dinickel silicide (Ni2Si) [Pnma], suspended 1.05 nm diameter [010]-oriented nanowire, wire stoichiometry Ni20Si10, 30 atoms in the 1D unit cell by RPBE on rescaled r²SCAN geometries (remark: this method missed its lab check on elements' work functions) => Φ 4.50 eV
gaseous ZnMe(OMe), name: methoxo(methyl)zinc by binary-encounter-Bethe (BEB) theory on G0W0 levels//ωB97X-D3(BJ) (remark: not checked against measurements) => position of the maximum in the electron ionisation cross-section 86 eV
AlN(10-10), with one NH2 on each top Al and one H on each top N, band of the bend of NH bonded to three Al (the highest in wavenumber of 4 such; one mode per cell) at the reacting site after the step N-H* + HfCl4 → N-HfCl3* + HCl, 0.9 nm² cell by r²SCAN+rVV10 (remark: noisy force constants; the product may have lower forms) => harmonic frequency ω 1103 cm^-1, harmonic frequency with H replaced by D 825 cm^-1
amorphous In-Ga-Zn oxide (In:Ga:Zn = 5:1:6), In atom (bonded to 6 O; 3.19 Å from the defect) at an O vacancy holding one H (charge -1; as H on metal; the missing O was bonded to 2 In and 1 Ga; nearest metals Ga at 1.6 Å, In at 1.7 Å, In at 2.4 Å, Zn at 3.3 Å and Zn at 3.7 Å) by LAK on r²SCAN geometries (remark: such values missed their lab check, which had only other elements; a learned potential made the glass; it may ionize in a larger cell; metals trap two of the electrons, and in HSE06 such forms are almost never as stable as charge +1) => ¹¹⁵In C_Q -198 MHz